## melt-quenched amorphous Al₂O₃-SiO₂ (molar ratio 48.1:51.9)
r2SCAN+rVV10 results
remark: a learned potential made the glass; this method failed its lab check; its conductivities tend to be low
Allen-Feldman thermal conductivity at 300 K: 1.19 W/(m K)
thermal diffusivity at 300 K: 0.542 mm²/s

## amorphous Si74B26 oxynitride with 47% N
r2SCAN+rVV10 results
remark: a learned potential made the glass
density: 2.486 g/cm³
Young's modulus: 131.509 GPa
mean coordination of the cations: 3.720
mean bond length: 1.632 Å
formation energy: -1.887 eV/atom

## amorphous Ni52Ir39Ta9
r²SCAN results
remark: a learned potential made the glass; some cells are partly ordered
Kubo-Greenwood resistivity at 300 K: 102 μΩ cm

## melt-quenched amorphous In₀.₆₂Sn₀.₃₈O₁.₆₉
r2SCAN+rVV10 results
remark: a learned potential made the glass; this method failed its lab check; its conductivities tend to be low
Allen-Feldman thermal conductivity at 300 K: 0.812 W/(m K)
thermal diffusivity at 300 K: 0.328 mm²/s

## amorphous La50Hf20Y16Ta14 oxide
r2SCAN+rVV10 results
remark: a learned potential made the glass
density: 7.00 g/cm³

## melt-quenched amorphous La₂O₃-doped Nb₂O₅ (22 mol% La₂O₃)
r2SCAN+rVV10 results
remark: a learned potential made the glass
electronic dielectric constant: 4.56
static dielectric constant: 23.8

## melt-quenched amorphous In₂O₃-GeO₂-SnO₂-ZnO (molar ratio 29.9:28.6:24.7:16.9)
r2SCAN+rVV10 results
remark: a learned potential made the glass
mean Born charge (Ge): 3.58 e
mean Born charge (In): 3.33 e
mean Born charge (O): -2.06 e
mean Born charge (Sn): 4.04 e
mean Born charge (Zn): 2.19 e

## a-Cu₃₀Ni₁₀P₂₀Pd₄₀
r²SCAN results
remark: a learned potential made the glass
harmonic heat capacity (100 K): 0.215 J/(g K)
harmonic heat capacity (150 K): 0.266 J/(g K)
harmonic heat capacity (200 K): 0.293 J/(g K)
harmonic heat capacity (250 K): 0.307 J/(g K)
harmonic heat capacity (300 K): 0.316 J/(g K)
harmonic heat capacity (400 K): 0.325 J/(g K)